Compound & Space group & Case & Theory & Remark & Result \\
\hline
CoZnAsBr & R3m & - & RPBE & - & mean density of states in a window of roughly ±0.2 eV centred on E$_F$ 0.346 states/eV per atom; average v$_F$ 3.583 10⁵ m/s \\
(11-20) RhCo surface & R-3m, No. 166 & 3.9 Å thick & DFT (PBEsol) & - & mean density of states in a window of roughly ±0.2 eV centred on E$_F$ 1.788 states/eV per atom; spin polarization ratio near the Fermi energy -27.50 %; maximum site-projected spin moment 1.983 μ_B \\
MgZrRuIn & P4mm, No. 99 & - & DFT (PBEsol) & - & mean density of states in a window of roughly ±0.2 eV centred on E$_F$ 0.516 states/eV per atom; average v$_F$ 4.156 10⁵ m/s \\
ZrTiNiSi$_3$ & Amm2, No. 38 & - & RPBE & - & mean density of states in a window of roughly ±0.2 eV centred on E$_F$ 0.735 states/eV per atom \\
Mo$_2$Re & Fmmm, No. 69 & - & DFT (PBEsol) & - & mean density of states in a window of roughly ±0.2 eV centred on E$_F$ 0.878 states/eV per atom; average v$_F$ 6.534 10⁵ m/s \\
CdGeN$_2$ & R3m, No. 160 & - & DFT (LDA) & - & mean density of states in a window of roughly ±0.2 eV centred on E$_F$ 0.133 states/eV per atom \\
WP & - & (100) surface slab, approximately 11 Å thick & DFT (LDA) & - & mean density of states in a window of roughly ±0.2 eV centred on E$_F$ 0.477 states/eV per atom \\
(110) SrZn$_2$N$_2$ surface & P2/m, No. 10 & 5.1 Å thick & vdW-DF & - & mean density of states in a window of roughly ±0.2 eV centred on E$_F$ 0.063 states/eV per atom \\
(100) LiBe$_2$PbGe surface & P4/nmm, No. 129 & 7.9 Å thick & DFT (PBE) & - & mean density of states in a window of roughly ±0.2 eV centred on E$_F$ 0.176 states/eV per atom \\
MgFeF$_4$ & - & (100) surface slab, ~10 Å thick ({110} of the parent tetragonal lattice), outermost F replaced by Br & revPBE & - & mean density of states in a window of roughly ±0.2 eV centred on E$_F$ 0.558 states/eV per atom; spin polarization ratio near the Fermi energy -88.15 %; maximum site-projected spin moment 3.620 μ_B \\
Zr$_4$CN$_3$ & C2/m, No. 12 & - & DFT (PBEsol) & - & mean density of states in a window of roughly ±0.2 eV centred on E$_F$ 0.282 states/eV per atom \\
(101) Cr$_2$In surface & I4/mmm, No. 139 & 8.6 Å thick & r2SCAN+rVV10 & - & mean density of states in a window of roughly ±0.2 eV centred on E$_F$ 0.656 states/eV per atom \\
Au5Ag & - & (100) film, about 14 Å thick ({111} on the underlying cubic axes), with Pd for the outermost Au & DFT (PBE) & doubtful & mean density of states in a window of roughly ±0.2 eV centred on E$_F$ 0.555 states/eV per atom \\
(010) Sc$_2$Pt$_3$Si$_2$ surface & Pbam, No. 55 & 4.3 Å thick & DFT (PBEsol) & - & mean density of states in a window of roughly ±0.2 eV centred on E$_F$ 0.689 states/eV per atom \\
TaVC2 & P4/mmm & (110) surface, 6.5 Å film & DFT (PBE) & - & mean density of states in a window of roughly ±0.2 eV centred on E$_F$ 0.657 states/eV per atom \\
CdO & - & (001) surface slab, approximately 12 Å thick & DFT (PBEsol) & doubtful & mean density of states in a window of roughly ±0.2 eV centred on E$_F$ 0.060 states/eV per atom \\
(100) NiSi surface & Pmmn, No. 59 & 8.9 Å thick & DFT (PBE) & - & mean density of states in a window of roughly ±0.2 eV centred on E$_F$ 0.378 states/eV per atom \\
β-tin Si & - & - & WC & - & mean density of states in a window of roughly ±0.2 eV centred on E$_F$ 0.362 states/eV per atom; average v$_F$ 12.46 10⁵ m/s \\
(11-20) NbGaC$_2$ surface & P-3m1, No. 164 & 8.8 Å thick & DFT (PBEsol) & - & mean density of states in a window of roughly ±0.2 eV centred on E$_F$ 0.185 states/eV per atom \\
(101) RuNiSi$_4$ surface & P4/mmm, No. 123 & 9.5 Å thick & DFT (PBEsol) & - & mean density of states in a window of roughly ±0.2 eV centred on E$_F$ 0.520 states/eV per atom \\
(100) Si$_3$CGe$_2$ surface & Imm2, No. 44 & 7.2 Å thick & DFT (PBEsol) & doubtful & mean density of states in a window of roughly ±0.2 eV centred on E$_F$ 0.148 states/eV per atom \\
PdCo2Si6 & P-3m1 & (10-11) surface, 9.3 Å film & DFT (LDA) & - & mean density of states in a window of roughly ±0.2 eV centred on E$_F$ 0.409 states/eV per atom \\
(010) W$_2$MoGeSi$_5$ surface & Cm, No. 8 & 9.1 Å thick & DFT (PBEsol) & - & mean density of states in a window of roughly ±0.2 eV centred on E$_F$ 0.543 states/eV per atom \\
(11-20) ZnPtAs$_2$ surface & R3m, No. 160 & 6.0 Å thick & DFT (PBEsol) & - & mean density of states in a window of roughly ±0.2 eV centred on E$_F$ 0.472 states/eV per atom \\